First-principles data

hybrid DFT (HSE06) gives Au substituting for In in InP (indium monophosphide) (total magnetic moment 3 μB for q = +1 and 2 μB for q = 0) (remark: the spin is unsure) a transition level above valence band (+1/0) of 0.05 eV and a transition level below conduction band (+1/0) of 1.30 eV. Experimentally, InP (F-43m) has a defect level below the conduction band of 0.55 eV (for Au, donor, substitutional, DLTS). r2SCAN on HSE06 geometries predicts that C substituting for O in ferroelectric orthorhombic hafnium dioxide (charge +3, spin 1/2, on the O site with 4 Hf at a mean 2.18 Å, about C1 symmetry, nucleus: O with 1 C at 1.39 Å and 3 Hf at 2.18 to 2.32 Å, 1.39 Å from the atom with the most spin) (remark: the electron may be partly the host's own) has a quadrupole coupling eQVzz/h of ¹⁷O of -6.73 MHz and a net spin on the atom (in its Voronoi cell) of 0.085 electrons. rev-vdW-DF2//r2SCAN+rVV10 predicts that the etch step (*Si)SiF3 + HF(g) → *SiH + SiF4(g) (HF breaking the last Si-Si back bond; once the site has reacted with 2 F2) on F-terminated Si(110) (one F per surface Si atom) (1.25 nm² surface cell) (remark: r2SCAN+rVV10 missed its lab check on barriers; a higher saddle may lie on the way; a lower path may exist; may include the relief of strain in an etched pit) has a reverse barrier (from the adsorbed products) of 4.16 eV. rev-vdW-DF2 predicts that Sc(CH3NC(CH3)NCH2) adsorbed on Al/Sc-terminated Al3Sc(111) precovered with 12.1 N per nm² (1.16 nm² cell) (remark: this method missed its lab check on clean surfaces; the surface itself rearranges; the layer rearranges into a lower form than its reference; the layer has a lower arrangement that the search missed; may include a further rebuilding of the surface; it binds differently on the clean surface) has a change in adsorption energy from the clean surface (positive if weaker) of -2.85 eV. DFT (r2SCAN) predicts that an O atom (bonded to 3 In and 1 Zn; 3.59 Å from the defect) at interstitial H (charge -1; as a hydroxyl; nearest metals In at 2.5 Å, Zn at 2.7 Å, In at 2.7 Å, In at 2.8 Å and Zn at 3.1 Å) in amorphous In-Ga-Zn oxide (In:Ga:Zn = 3:1:1) (remark: such values missed their lab check; a learned potential made the glass; it may ionize in a larger cell; metals trap two of the electrons, and in HSE06 such forms are almost never as stable as charge +1) has a quadrupole coupling C_Q of ¹⁷O of 2.08 MHz and a field-gradient asymmetry η of 0.08. r2SCAN ΔSCF on r2SCAN+rVV10 geometries gives a C atom (bonded to 3 H and N; one of 4 alike) of intact adsorbed SiH2(NMe2)2 on CoSi2(111) (bare, Si-Co-Si termination) (areal coverage of 0.91 per square nanometer) (remark: its lab check passed, but had no case like this; partly dissociated, with a bond stretched by over 18%) a core-level C 1s binding energy (from the Fermi level, calibrated to one measured line) of 285.25 eV. r2SCAN+rVV10 gives tricarbonyl(trimethylenemethane)ruthenium adsorbed on a full inhibitor layer of 1,2,4-triazole (bound by triazole → C2H2N3* + ½ H2; 5.6 per nm²) on bare TiN(100) (1.78 nm² cell) (remark: not checked against measurements) a molecular adsorption energy (negative if bound) of -0.65 eV. rev-vdW-DF2 predicts that the reaction Al(iPr-amd)* → Al* + iPr-amd* on Co(0001) (iPr-amd: N,N'-diisopropylacetamidinate) (remark: DFT didn't follow the whole path) has a Al-N distance in the transition state (breaking bond) of 2.83 Å, a magnitude of the transition state's imaginary frequency (rigid slab) of 78 cm-1, a net Bader charge on the adsorbate in the transition state of 0.35 e and a zero-point correction to the forward barrier of -0.06 eV. RPBE//rev-vdW-DF2 gives Rh2 Si1(110) surface (Pnma) (outer planes as cut: Rh/Si/Si/Rh at depths of 0.0/0.2/0.4/0.6 Å, axes: 5.5 × 3.9 × 7.4 Å) (remark: not checked against measurements) a surface energy (at mid-range chemical potentials) of 1.84 J/m². RPBE-D3//r2SCAN+rVV10 predicts that ZnEt2 adsorbed on hydroxylated anatase TiO2(001), with 4.7 terminal OH per nm² (adsorbed without dissociation, 0.78/nm²) (remark: not checked against measurements; the real surface's reconstruction is left out) has an adsorption energy (negative if bound) of -0.65 eV. rev-vdW-DF2//r2SCAN+rVV10 gives the reaction O-H* + RuO4 → O-RuO3(OH)* on amorphous Si2N2O (1.7 NH2/nm², 3.4 OH/nm², 3.4 NH/nm²) (1.18 nm² supercell) (remark: r2SCAN+rVV10 missed its lab check on barriers; an electron probably moves on adsorption; its edge-sharing tetrahedra may be unusually reactive; one patch of a glass that a learned potential made; the slab has a lower form) an activation barrier (from the adsorbed state) of 1.01 eV. r2SCAN+rVV10//rev-vdW-DF2 gives CHCH(O)CHC adsorbed on the Ru(0001) surface (remark: the same calculation in rev-vdW-DF2 missed its lab check) a formation energy (against CH4(g), H2O(g) and H2(g)) of 4.54 eV. r2SCAN+rVV10 gives Mg-substituted wurtzite ZnO (66.7% cation-site substitution) ((0001) film, -2% biaxial strain, one Mg32Zn16O48 SQS) (remark: this method missed its lab check) an optical permittivity perpendicular to c of 3.17 and an optical permittivity along c of 3.26. r2SCAN+rVV10 gives a freestanding (111)-oriented ZrO2 thin film 3 cation layers thick, cut from the ferroelectric orthorhombic Pca2_1 phase (polar axis along c, clean surfaces) (remark: not checked against measurements) an effective coordination number in cation layer 1 (counted from the polarization's positive face) of 5.5, an effective coordination number in cation layer 2 (counted from the polarization's positive face) of 6.7 and an effective coordination number in cation layer 3 (counted from the polarization's positive face) of 5.7. rev-vdW-DF2 gives an ordered monolayer of the sulfonic acid C12H26O3S (R-SO3H → RSO3* + ½ H2, R = dodecyl) on bare Cu(100) surface (3.94 × 10¹⁴ molecules/cm², 1 per cell) a number of gauche bonds in the tails of 0 per cell, a mean number of bonds to the surface of 4 per molecule and a mean bond length from the molecule's O to the surface's Cu of 2.20 Å. RPBE//rev-vdW-DF2 predicts that the elementary step SiBr2N(CH3)2* → N(CH3)2* + SiBr2* over silicon-terminated ZrSi2(021) indexed with c < a < b has an activation barrier from the adsorbed reactant of 0.61 eV. r2SCAN on HSE06 geometries predicts that an O interstitial defect in β-trisilicon tetranitride (charge -1, spin 1/2, about Cs symmetry, nucleus: O with 1 Si at 1.76 Å, part of the defect and with the most spin) (remark: this charge is never the stable one; in a test radical the isotropic part was over 25% off the all-electron value) has an isotropic ¹⁷O hyperfine coupling a of -90.0 MHz and an axial ¹⁷O hyperfine coupling b (A∥ = a + 2b) of -118 MHz. r2SCAN+rVV10 gives the etch step (*Ge)2SiCl2 + HCl(g) → (*Ge)SiCl3 + *GeH (HCl breaking the Si-Ge back bond; once the site has reacted with 1 HCl) on dimerized Si0.5Ge0.5(100)-(2×1) with all dimer atoms singly capped by chlorine (reacting Si: initial d(Si-Cl) = 2.05, 2.07 Å, d(Si-Ge) = 2.40, 2.41 Å, 2.41 Å bond broken, 1.22 nm² supercell) (remark: this method missed its lab check on barriers; includes the strain of a crowded layer; one random arrangement of the alloy) an activation barrier (from the adsorbed state) of 1.57 eV, a transition-state energy (relative to the separated reactants) of 1.39 eV and an overall barrier (largest rise from any state to a later one) of 1.57 eV. r2SCAN+rVV10 predicts that SiH3(NEt2) adsorbed on amorphous Al2O3 with 7.2 OH per nm² (adsorbed without dissociation, 0.90/nm²) (remark: one small patch, and a learned potential made the glass; the surface is metastable, as it has a lower form) has a shortest bond from adsorbate N to surface Al of 2.12 Å, a largest change in Si-N bond length on adsorption of 0.087 Å, a largest change in C-N bond length on adsorption of 0.053 Å and a largest change in Si-H bond length on adsorption of -0.010 Å. LC-ωPBE-D3(BJ)/SMD//B3LYP-D4 with no outer waters gives the reaction [Zr(OH)2(H2O)6]²⁺ + C2H5NO2 ⇌ [Zr(C2H5NO2)(OH)2(H2O)4]²⁺ + 2 H2O in aqueous solution (ligand, in any protonation state: glycinate) (remark: not checked against measurements, and ωB97M-V/SMD's mean absolute error on binding constants is 8.1 log units) a log10 of the equilibrium constant at 25 °C of 7.3. r2SCAN+rVV10 gives NiAl (110) surface, bare before adsorption, with 4.3 × 10¹⁴ I atoms/cm² adsorbed (0.92 nm² surface cell) (remark: from a provisional projection) a mean ICOHP of the intact back bonds to Ni before the modification (surface Al bonded to 1 I of the added atoms) of -1.42 eV and a mean ICOHP of the intact back bonds to Ni after the modification (surface Al bonded to 1 I of the added atoms) of -1.37 eV. LAK + Boltzmann transport with a constant mean free path gives Ba2Pd5Ge4 (Cmce) (r2SCAN structure, axes c < a < b) (remark: the same calculation in r2SCAN missed its lab check; so anisotropic that a polycrystal's value can lie far from the mean) an ordinary weak-field Hall coefficient at 295 K (negative if electron-like) (field along a) of -1.09 ×10⁻¹⁰ m³/C, an ordinary weak-field Hall coefficient at 295 K (negative if electron-like) (field along b) of 4.69 ×10⁻¹⁰ m³/C, an ordinary weak-field Hall coefficient at 295 K (negative if electron-like) (field along c) of 2.62 ×10⁻¹⁰ m³/C and an ordinary weak-field Hall coefficient at 295 K (negative if electron-like) (averaged over directions) of 2.07 ×10⁻¹⁰ m³/C. HSE06 on r2SCAN geometries gives a Ga atom (bonded to 5 O at 1.83 to 2.04 Å) in a-InGaZnO4 at a low density of 5.24 g/cm³ (melt-quench model no. 3, without defects) (remark: such values missed their lab check; a learned potential made the glass) a quadrupole coupling C_Q of ⁷¹Ga of -26.4 MHz. DFT (r2SCAN) predicts that Mn migration by the interstitial mechanism in rutile SnO2 (P42/mnm) (path: the lowest for long-range travel along one line, charge +3) (remark: the supercell may bias an open shell's anisotropy; not checked against measurements) has a lowest principal value of the saddle's elastic dipole less the ground state's orientation average (positive if it expands the crystal) of 0.5 eV, a middle principal value of the saddle's elastic dipole less the ground state's orientation average (positive if it expands the crystal) of 2.6 eV and a highest principal value of the saddle's elastic dipole less the ground state's orientation average (positive if it expands the crystal) of 2.6 eV. PBE0-D3(BJ) predicts that the gas-phase reaction BCl2(NHEt) → BHCl2 + HN=CHMe (remark: not checked against measurements) has an activation enthalpy at 298 K (one step) of 235.1 kJ/mol and an activation entropy at 298 K and 1 bar (one step) of -9 J/(mol K). ωB97X-D3(BJ) gives gaseous InMe2(OtBu)⁻ (doublet, anion of: (tert-butoxo)dimethylindium) a zero-point energy of 5.287 eV. LC-ωPBE-D3(BJ)/SMD//B3LYP-D4 with no outer waters predicts that the reaction [CeF2(H2O)6]⁺ + F⁻ ⇌ [CeF3(H2O)3] + 3 H2O in aqueous solution (remark: the same calculation in ωB97M-V/SMD missed its lab check; the method's mean absolute error on like measurements is 8.8 log units) has a log10 of the binding constant at 25 °C of 14.9. r2SCAN+rVV10 gives monoclinic P21/c HfO2 with uncompensated V_O on 3.12% of the O sites (coherent with the polar phase's (111) plane at -2% biaxial strain, in its own energetically preferred orientation, Hf32O62 simulation cell) (remark: the monoclinic phase is strongly distorted) an effective coordination number of Hf of 6.2, a mean bond length of Hf of 2.109 Å, an effective coordination number of O of 3.3 and a mean bond length of O of 2.113 Å. r2SCAN+rVV10 predicts that a gain peak (mostly the O-H stretch of OH bonded to Hf and Si) in the infrared difference spectrum (after less before, reacting groups only, field normal to the surface, 20 cm-1 line width) of the step O-H* + Hf(OMe)4 → O-Hf(OMe)3* + MeOH on (101)-oriented alpha-cristobalite SiO2 with 4.9 Q3 Si-OH surface sites per nm² (cell area 1.6 nm²) (remark: not checked against measurements; the product may have lower forms) has an infrared intensity gained (per cell, as that of one line of the same height) of 10 km/mol. ωB97X-D3(BJ) gives the transition state of the gas-phase oxidative addition MoCp2 + SiH2Cl2 → MoH(SiHCl2)Cp2 (singlet path) (remark: spin-contaminated) a Si-H distance (breaking bond) of 1.48 Å, a Si-H Mayer bond order (breaking bond) of 0.83, a Mo-Si distance (forming bond) of 3.29 Å, a Mo-Si Mayer bond order (forming bond) of 0.16, a Mo-H distance (forming bond) of 2.39 Å and a Mo-H Mayer bond order (forming bond) of 0.10. HSE06 on r2SCAN+rVV10 geometries gives a 4-layer MoS2 slab with the stacking sequence AbA-BaB-AbA-BaB (stacking sequence read from the bottom up, capital letters denote anions) (remark: not checked against measurements) a valence band maximum relative to the vacuum above (at Γ) of -5.797 eV, a share of the valence band maximum on layer 1 from the bottom of 10 %, a share of the valence band maximum on layer 2 from the bottom of 40 %, a share of the valence band maximum on layer 3 from the bottom of 40 %, a share of the valence band maximum on layer 4 from the bottom of 10 % and a conduction band minimum relative to the vacuum above (at K) of -4.217 eV. r2SCAN with semicore states gives an O atom (bonded to 2 Ga and 1 Zn at 1.82 to 2.00 Å) in a-Ga-Zn-O (cation ratio Ga:Zn = 2:1) (melt-quench model no. 2, without defects) (remark: such values missed their lab check; a learned potential made the glass) a quadrupole coupling C_Q of ¹⁷O of 5.37 MHz.